Simulation summary

[r2SCAN+D4, harmonic] ZnGeP2S6 [R3, no. 146]: r2SCAN wavenumber of the lowest Γ-point optical phonon (negative when imaginary) = 18 cm⁻¹, highest q = 0 phonon frequency from the analytic part of the r2SCAN dynamical matrix = 573 cm⁻¹, lowest r2SCAN vibrational frequency among modes that double the unit cell (negative for an imaginary mode) = -35 cm⁻¹, largest-magnitude imaginary frequency in the r2SCAN phonon spectrum (shown as negative, 0 if none) = -35 cm⁻¹, max. phonon freq. (r2SCAN) = 599 cm⁻¹
[DFT-r2SCAN] ordered Ta0.4Nb0.6 [Fmmm, no. 69], wavelength: 827, thickness: 10: chroma C* = 4, total solar absorptance of a smooth, flat surface = 31 %, luminous transmittance T_lum at a film thickness of 10 nm = 29 %, width of the photon-energy range with indefinite permittivity = 0.00 eV